DFT results

MACE-MPA-0+D3(BJ) (machine-learned potential) run on In5As2PSO2 (Pmm2) (remark: doubtful: the cell and its end members may not have kept one structure) finished: ΔH_mix relative to In5As3SO2 (Pmm2) and In5P3SO2 (Pmm2) = -5.341 meV/atom